{"formula": "bare Ru(0001)", "case": "reaction [C6H12BO2]* + Ru(EtCp)2 → EtCp* + [C6H12BO2]Ru(EtCp)* (Ru(EtCp)2 = bis(ethylcyclopentadienyl)ruthenium) at a full inhibitor layer of pinacolborane (bound by HBpin → BC6H12O2* + ½ H2; 2.5 per nm²), 1.57 nm² cell, gas at 10 Pa", "xc": "transition-state theory on r²SCAN+rVV10", "remark": "not checked against measurements; from a constrained structure, not a true saddle; with estimated vibrations", "log10 of the frequency factor for reaction of the adsorbed molecule in s⁻¹ at 250 °C": 12.8, "log k (base 10, k in s⁻¹) for the surface reaction from the adsorbed state at 250 °C": -43.8}
{"formula": "(2×1) oxygen-covered Mo(110) surface (½ ML in threefold sites)", "case": "tricarbonyl(trimethylenemethane)ruthenium adsorbed, 1.12 nm² supercell", "xc": "rev-vdW-DF2//r²SCAN+rVV10", "remark": "not checked against measurements; a lower, reacted state exists", "molecular ΔE_ads (negative for binding) [eV]": -0.69}
{"formula": "bare Ru(0001) versus β-Si3N4(0001) with 6.0 Cl and 6.0 NH per nm²", "case": "initial uptake of bis(cyclopentadienyl)ruthenium with no inhibitor, precursor at 10 Pa", "xc": "transition-state theory on optB88-vdW//r²SCAN+rVV10 (no better than guessing on published processes)", "remark": "r2SCAN+rVV10 missed its lab check on sticking probabilities; first steps on ideal surfaces, not a film's selectivity; this approach missed its lab check on selectivity; uptake on Ru(0001) may be too high; uptake on chlorinated Si3N4 may be too high", "base-10 logarithm of the ratio of the uptake rate on Ru(0001) to that on chlorinated Si₃N₄ at 150 °C": 51.8, "base-10 logarithm of the ratio of the uptake rate on Ru(0001) to that on chlorinated Si₃N₄ at 250 °C": 42.6, "base-10 logarithm of the ratio of the uptake rate on Ru(0001) to that on chlorinated Si₃N₄ at 350 °C": 36.3}
{"formula": "amorphous MoO3 with 4.1 OH per nm² (a model of molybdenum's native oxide), carrying the product of O-H* + Ru(C6H6)(chd) → O-Ru(C6H6)(chd·H)*", "case": "H2 adsorbed, 1.46 nm² supercell", "xc": "r²SCAN+rVV10", "remark": "one patch of a glass that a learned potential made; the precursor's own reaction is doubtful", "μ_cell(after adsorption) − μ_cell(before adsorption), positive for the positive end outward [e Å]": -0.01, "shift in the adsorption energy due to zero-point vibrations [eV]": 0.08, "ΔS_ads (harmonic, 250 °C, 1 bar) [J/(mol K)]": -88}
{"formula": "adsorbate-free amorphous HfO₂", "case": "reaction Mo(PhEt)2 → Mo(PhEt)* + PhEt (Mo(PhEt)2 = bis(ethylbenzene)molybdenum), 1.19 nm² supercell", "xc": "HSE06-D3(BJ)//r²SCAN+rVV10", "remark": "r2SCAN+rVV10 missed its lab check on barriers; a higher saddle may lie on the way; a lower path may exist; an unconfirmed saddle; one patch of a glass that a learned potential made", "saddle-point energy relative to the isolated reactants [eV]": 0.07}
{"formula": "TiN (100), bare", "case": "reaction Ru(cymene)(chd) → Ru(cymene)* + chd* (Ru(cymene)(chd) = (1,3-cyclohexadiene)(p-cymene)ruthenium) at a full inhibitor layer of acetic acid (bound by AcOH → C2H3O2* + ½ H2; 5.6 per nm²), less one molecule per cell,, 1.78 nm² supercell", "xc": "rev-vdW-DF2//r²SCAN+rVV10", "remark": "not checked against measurements; from a constrained structure, not a true saddle", "saddle-point energy relative to the isolated reactants [eV]": 4.65, "activation barrier relative to the adsorbed state [eV]": 5.52}
{"formula": "amorphous Al₂O₃ with 7.2×10¹⁴ OH/cm²", "case": "reaction SiMe2(NMe2)2 → SiMe2(NMe2)* + NMe2* (with one of the surface's OH pulled off it and onto the Si in the product's settled form, so that the unit has no bond to the surface; SiMe2(NMe2)2 = bis(dimethylamino)dimethylsilane), 1.11 nm² supercell", "xc": "ωB97M-V//r²SCAN+rVV10", "remark": "r2SCAN+rVV10 missed its lab check on barriers; one patch of a glass that a learned potential made; other bonds change too; the saddle covers only part of the step; the slab has a lower form", "activation barrier relative to the adsorbed state [eV]": 1.79, "saddle-point energy relative to the isolated reactants [eV]": 0.27}
{"formula": "amorphous SiO₂ with 4.1×10¹⁴ OH/cm²", "case": "reaction [C6H5O]* + Ru(tmm)(CO)3 → [C6H5O]Ru(tmm)(CO)2* + CO (Ru(tmm)(CO)3 = tricarbonyl(trimethylenemethane)ruthenium) at a full inhibitor layer of phenol (bound by phenol + OH* → C6H5O* + H2O; 4.1 per nm²), less one molecule per cell,, in-plane cell area 1.45 nm², pressure of the gas 10 Pa", "xc": "transition-state theory on rev-vdW-DF2//r²SCAN+rVV10", "remark": "not checked against measurements; from a constrained structure, not a true saddle; one patch of a glass that a learned potential made; the slab has a lower form; with estimated vibrations", "activation energy for reaction out of the adsorbed state from the Arrhenius equation at 250 °C [eV]": 2.53, "log k (base 10, k in s⁻¹) for the surface reaction from the adsorbed state at 250 °C": -12.5, "log10 of the reverse rate constant in s⁻¹ at 250 °C": 11.2, "lg of the reactive collision probability at the surface at 250 °C": -25.9}
{"formula": "clean (110) surface of tantalum", "case": "reaction HfCl4 → HfCl3* + Cl* at a full inhibitor layer of aniline (bound by aniline → C6H6N* + ½ H2; 2.4 per nm²), less one molecule per cell,, in-plane cell area 1.23 nm², pressure of the gas 10 Pa", "xc": "transition-state theory on rev-vdW-DF2//r²SCAN+rVV10", "remark": "not checked against measurements; with estimated vibrations", "activation energy for reaction out of the adsorbed state from the Arrhenius equation at 250 °C [eV]": 0.57, "log k (base 10, k in s⁻¹) for the surface reaction from the adsorbed state at 250 °C": 7.6, "log10 of the reverse rate constant in s⁻¹ at 250 °C": 12.1, "log10 of forward reaction events per site per second at 250 °C, disregarding the reverse reaction": 4.1}
{"formula": "bare Cu(111)", "case": "reaction Ir(MeCp)(chd) → Ir(chd)* + MeCp* (Ir(MeCp)(chd) = (1,3-cyclohexadiene)(methylcyclopentadienyl)iridium) at a full inhibitor layer of aniline (bound by aniline → C6H6N* + ½ H2; 5.4 per nm²), 1.48 nm² cell, gas at 10 Pa", "xc": "transition-state theory on r²SCAN+rVV10", "remark": "not checked against measurements; a surface atom is drawn up, over an unknown barrier; from a constrained structure, not a true saddle; with estimated vibrations", "log10 of the frequency factor for reaction of the adsorbed molecule in s⁻¹ at 250 °C": 13.8, "log k (base 10, k in s⁻¹) for the surface reaction from the adsorbed state at 250 °C": -21.8}
{"formula": "clean (111) surface of platinum", "case": "reaction [C2H3O2]* + Ru(tmm)(CO)3 → [C2H3O2]Ru(tmm)(CO)2* + CO (Ru(tmm)(CO)3 = tricarbonyl(trimethylenemethane)ruthenium) at a full inhibitor layer of acetic acid (bound by AcOH → C2H3O2* + ½ H2; 7.2 per nm²), 1.67 nm² supercell", "xc": "r²SCAN+rVV10", "remark": "an unconfirmed saddle", "Ru–O distance between the reacting atoms in the transition state [Å]": 2.72, "Ru–C distance between the reacting atoms in the transition state [Å]": 2.64}
{"formula": "a-Si₃N₄ slab terminated by NH₂ (4.3 nm⁻²) and NH (4.3 nm⁻²)", "case": "reaction [C6H5O]* + Hf(NMe2)4 → NMe2* + [C6H5O]Hf(NMe2)3 (Hf(NMe2)4 = tetrakis(dimethylamido)hafnium) at a full inhibitor layer of phenol (bound by phenol → C6H5O* + H*; 1.7 per nm²), less one molecule per cell,, in-plane cell area 1.16 nm², pressure of the gas 10 Pa", "xc": "transition-state theory on optB88-vdW//r²SCAN+rVV10", "remark": "not checked against measurements; from a constrained structure, not a true saddle; its edge-sharing tetrahedra may be unusually reactive; one patch of a glass that a learned potential made; the slab has a lower form; with estimated vibrations", "log₁₀ of the net reaction rate per surface site (s⁻¹) at 150 °C, side reactions ignored": -5.9, "log₁₀ of the net reaction rate per surface site (s⁻¹) at 250 °C, side reactions ignored": -5.9, "log₁₀ of the net reaction rate per surface site (s⁻¹) at 350 °C, side reactions ignored": -5.9}
{"formula": "clean (110) surface of tungsten", "case": "tetrakis(dimethylamido)hafnium adsorbed on a full inhibitor layer of pinacolborane (bound by HBpin → BC6H12O2* + ½ H2; 2.7 per nm²), in-plane cell area 1.48 nm², pressure of the gas 10 Pa", "xc": "transition-state theory on optB88-vdW//r²SCAN+rVV10", "remark": "not checked against measurements; with estimated vibrations", "log10 of the equilibrium fractional coverage of the molecular (non-dissociated) precursor state at 250 °C, ignoring its reactions": -6.7}
{"formula": "wz-CoO(0001) with 5.7 bridging OH nm⁻², as a model of the native oxide on cobalt", "case": "reaction C3H9Si* + H2O → C3H10OSi + H* at a full inhibitor layer of (dimethylamino)trimethylsilane (bound by SiMe3(NMe2) + H* → SiC3H9* + C2H7N; 2.8 per nm²), in-plane cell area 1.40 nm², pressure of the gas 10 Pa", "xc": "transition-state theory on HSE06-D3(BJ)//r²SCAN+rVV10", "remark": "r2SCAN+rVV10 missed its lab check on layers' densities and losses; a higher saddle may lie on the way; a lower path may exist; includes a rearrangement of the surface; the saddle covers only part of the step; with estimated vibrations", "log k (base 10, k in s⁻¹) for the surface reaction from the adsorbed state at 250 °C": -0.9}
{"formula": "amorphous InGaZnO₄ with 6.9×10¹⁴ OH/cm²", "case": "reaction Hf(MeCp)2Me(OMe) → Hf(MeCp)2(OMe)* + Me* (with one of the surface's OH pulled off it and onto the Hf in the product's settled form, so that the unit has no bond to the surface; Hf(MeCp)2Me(OMe) = methoxo(methyl)bis(methylcyclopentadienyl)hafnium), 1.16 nm² supercell", "xc": "r²SCAN+rVV10", "remark": "not checked against measurements; a product has no bond to the surface, and might desorb; one patch of a glass that a learned potential made; the slab has a lower form", "energy change from isolated reactants to adsorbed products, surface annealed [eV]": -2.46}
{"formula": "Si(110), with one H on each top Si atom", "case": "Ge2H6 adsorbed, 1.25 nm² cell", "xc": "rev-vdW-DF2//r²SCAN+rVV10", "remark": "not checked against measurements", "molecular ΔE_ads (negative for binding) [eV]": -0.25}
{"formula": "a-WO₃ with 4.1 OH/nm² (W native oxide model)", "case": "reaction Mo(NMe2)4 → Mo(NMe2)3* + NMe2* (Mo(NMe2)4 = tetrakis(dimethylamido)molybdenum), in-plane cell area 1.46 nm², pressure of the gas 10 Pa", "xc": "transition-state theory on optB88-vdW//r²SCAN+rVV10", "remark": "r2SCAN+rVV10 missed its lab check on sticking probabilities; from a constrained structure, not a true saddle; its electronic state is in doubt; one patch of a glass that a learned potential made; the product can fall back, so it assumes a further step that takes 1 s; with estimated vibrations", "log₁₀ of the net reaction rate per surface site (s⁻¹) at 150 °C, side reactions ignored": 2.9, "log₁₀ of the net reaction rate per surface site (s⁻¹) at 250 °C, side reactions ignored": 2.6, "log₁₀ of the net reaction rate per surface site (s⁻¹) at 350 °C, side reactions ignored": 1.6, "log₁₀ of the net reaction rate per surface site (s⁻¹) at 450 °C, side reactions ignored": -0.8}
{"formula": "AlN(0001), with NH2 on three in four of the top Al atoms and NH3 on the rest, carrying the product of Mo(C6H6)2 → Mo(C6H6)* + C6H6", "case": "reaction Mo(C6H6)* + H2 → Mo(H2)* + C6H6 (with the co-reactant's H-H bond parted), 1.00 nm² cell, gas at 10 Pa", "xc": "transition-state theory on optB88-vdW//r²SCAN+rVV10", "remark": "not checked against measurements; a lower path may exist; from a constrained structure, not a true saddle; its electronic state is in doubt; the polar slab has an unscreened field; the precursor's own reaction is doubtful; with estimated vibrations", "log₁₀ of the net reaction rate per surface site (s⁻¹) at 150 °C, side reactions ignored": -15.0, "log₁₀ of the net reaction rate per surface site (s⁻¹) at 250 °C, side reactions ignored": -11.0, "log₁₀ of the net reaction rate per surface site (s⁻¹) at 350 °C, side reactions ignored": -8.5, "log₁₀ of the net reaction rate per surface site (s⁻¹) at 450 °C, side reactions ignored": -6.7}
{"formula": "bare TaN(100), cubic phase, distorted", "case": "tetrakis(dimethylamido)hafnium adsorbed on a full inhibitor layer of ethanol (bound by EtOH → C2H5O* + ½ H2; 7.8 per nm²), in-plane cell area 1.54 nm², pressure of the gas 10 Pa", "xc": "transition-state theory on r²SCAN+rVV10", "remark": "not checked against measurements; its electronic state is in doubt; the ideal slab's distortion is peculiar to this cell; with estimated vibrations", "log10 of the equilibrium fractional coverage of the molecular (non-dissociated) precursor state at 250 °C, ignoring its reactions": -10.5}
{"formula": "Si₀.₅Ge₀.₅(100) with Si-OH and Ge-H on every dimer, zigzagging between the two sides of the row", "case": "reaction O-H* + MoO2Cl2 → O-MoO2Cl* + HCl, 1.22 nm² supercell", "xc": "HSE06-D3(BJ)//r²SCAN+rVV10", "remark": "r2SCAN+rVV10 missed its lab check on barriers; a lower, reacted state exists; one random arrangement of the alloy", "activation barrier relative to the adsorbed state [eV]": 0.72}
{"formula": "hydroxylated (0001) face of hexagonal La₂O₃ at an areal OH density of 10.0 nm⁻²", "case": "reaction [C4H9S]* + HfCl4 → Cl* + [C4H9S]HfCl3 at a full inhibitor layer of butanethiol (bound by BuSH + OH* → C4H9S* + H2O; 5.8 per nm²), in-plane cell area 1.20 nm², pressure of the gas 10 Pa", "xc": "transition-state theory on ωB97M-V//r²SCAN+rVV10", "remark": "not checked against measurements; a higher saddle may lie on the way; from a constrained structure, not a true saddle; other bonds change too; the slab has a lower form; the surface has many forms, and lower ones may exist; with estimated vibrations", "log k (base 10, k in s⁻¹) for the surface reaction from the adsorbed state at 250 °C": -8.8}
{"formula": "H-passivated 4H-SiC(0001) with one H atom per top-layer Si", "case": "bis(ethylbenzene)molybdenum adsorbed, 0.98 nm² supercell", "xc": "transition-state theory on r²SCAN+rVV10", "remark": "not checked against measurements; a structure isn't fully relaxed; crowded by its periodic images; on the hexagonally stacked one of this polytype's two terraces", "Ea(molecular desorption, 250 °C) in the Arrhenius rate law [eV]": 0.63, "log10 of the desorption prefactor of the molecularly adsorbed species in s⁻¹ at 250 °C": 17.7, "log10 k_des (k_des in s⁻¹) for desorption of the intact molecule at 150 °C": 10.1, "log10 k_des (k_des in s⁻¹) for desorption of the intact molecule at 250 °C": 11.6, "log10 k_des (k_des in s⁻¹) for desorption of the intact molecule at 350 °C": 12.6}